First-principles data

Calculations on rhombohedral C2 Hf2 Zr1 (space group R-3m, no. 166) (compare: mixture) with LDA yield a calculated LDA band gap of 0.00 eV.